First-principles data

| Compound | Theory | Remark | Decadic logarithm of the forward rate coefficient in s⁻¹ at 200 °C | Decadic logarithm of the forward rate coefficient in s⁻¹ at 300 °C | Decadic logarithm of the forward rate coefficient in s⁻¹ at 400 °C | log10 of the reverse rate constant in s⁻¹ at 300 °C, per site at unit coverages |
|---|---|---|---|---|---|---|
| Ru(10-15): BHOC(CH3)(CHC(CH3)(O))* -> BOC(CH3)(CHC(CH3)(O))* + H* | harmonic transition-state theory on rev-vdW-DF2 | this method missed its lab check on barriers | 13.0 | 13.1 | 13.1 | 8.5 |